Calculated properties

Within PW6B95-D3(BJ)//ωB97X-D3(BJ), the gas-phase silylation Nb((CH3)3CN)(N(CH3)2)3 + Si2H6 → Nb((CH3)3CN)(N(CH3)2)2(SiH3) + SiH3N(CH3)2 (remark: not checked against measurements) is found to have a 298 K activation enthalpy for the singlet channel measured from the separated-reactant asymptote of 32.8 kJ/mol.